Calculated properties

monoclinic HfO₂ (P2₁/c), substitutional Cu on the Hf site, net spin 2 μB at charge -1 and 1 μB at charge -2, in a metastable form at charge -1 by DD-r2SCAN (remark: the host also self-traps holes; such barriers missed their lab check, and real ones can be far lower) -> ΔEb for h⁺ capture (Marcus), initial charge state -2 0.03 eV